Calculated properties

Q: What does r²SCAN+D3(BJ) give for GeBr4 (C2/c) (P = 8 GPa)?
A: The electron band mass is 0.98 m_0.

Q: What does r2SCAN give for Ga3BP4 (I-42m) (P = 12 GPa)?
A: The electron band mass is 0.32 m_0.

Task: estimate the r²SCAN+D3(BJ) result for C6H6TlIO2 (P-1) (constrained to the C6H6AlIO2 lattice).
Answer: electron band mass 0.96 m_0

Task: estimate the PBEsol+D3 result for N (P63/mmc) (-1% isotropic strain within the (0001) plane).
Answer: electron band mass 1.74 m_0

Task: estimate the PBEsol result for Y2ZnMnO6 (C2/m) (FM) (remark: doubtful).
Answer: electron band mass 1.55 m_0

Task: estimate the rSCAN result for LiIn2Te3I (Cm).
Answer: electron band mass 0.25 m_0

Task: estimate the SG4 result for BaCaZnP2 (Cmc21).
Answer: electron band mass 0.31 m_0

Q: What does PBEsol give for BaSrPt2O6 (P3m1)?
A: The electron band mass is 2.55 m_0.

Q: What does HSEsol give for CaPb2S3 (I4/mmm)?
A: The electron band mass is 0.23 m_0.

Task: estimate the PBEsol result for CuPS3 (P42/mnm) (P = 2 GPa) (remark: doubtful: the result may have an error that comes from the set-up or the analysis).
Answer: electron band mass 1.66 m_0

Q: What does HSE06+D3 give for CO2 (P42/mnm) (P = 1.5 GPa)?
A: The electron band mass is 0.71 m_0.

Q: What does r²SCAN+D3(BJ) give for PbRuO3 (P21/m) (P = 8 GPa) (remark: doubtful: the gap is so narrow that the bands may be inverted)?
A: The electron band mass is 2.56 m_0.

Task: estimate the PBEsol+D3(BJ) result for C3H2F6O4S2 (P21) (P = 1 GPa) (remark: doubtful).
Answer: electron band mass 4.73 m_0

Task: estimate the PBEsol+D3 result for Sr4SeTe3 (Cmmm) (-2.4% uniaxial strain along [100]) (remark: doubtful).
Answer: electron band mass 0.35 m_0

Q: What does r2SCAN give for BaSrLaTaO6 (Cm) (uniaxially strained by -1.5% along [001])?
A: The electron band mass is 0.87 m_0.

Task: estimate the GLLB-SC result for hafnon (HfSiO4) (uniaxially strained by +1% along [001]) (remark: doubtful: the result may have an error that comes from the set-up or the analysis).
Answer: electron band mass 1.98 m_0

Task: estimate the HSE06 result for Y3GaO6 (Cmc21).
Answer: electron band mass 0.46 m_0

Task: estimate the HSE06+D3 result for Ga4TeS3 (Pm).
Answer: electron band mass 0.24 m_0

Q: What does TASK give for Al2TeO6 (P-31m)?
A: The electron band mass is 0.41 m_0.

Task: estimate the PBEsol result for MgPb2ZnTe4 (Pmm2).
Answer: electron band mass 0.28 m_0

Q: What does r²SCAN+D3(BJ) give for NaAs4N3O6 (P6/mmm)?
A: The electron band mass is 0.41 m_0.

Q: What does HSE06 give for wurtzite-derived BeSiN2 (-1.5% isotropic strain within the (001) plane)?
A: The electron band mass is 0.45 m_0.

Task: estimate the HSE12s result for a 2D form of MgCl2 (+0.5% equibiaxial in-plane strain).
Answer: electron band mass 0.40 m_0

Task: estimate the PBEsol+D3 result for SOBr2 (P21/m) (remark: doubtful).
Answer: electron band mass 2.57 m_0